Computed values

1. triclinic MoWF10 (P-1, No. 2): HISS computed band gap 0.66 eV
2. monoclinic TlNbOBr4 (C2, No. 5), [010]–[100] shear strain: +3.6%: rev-vdW-DF2 computed band gap 1.02 eV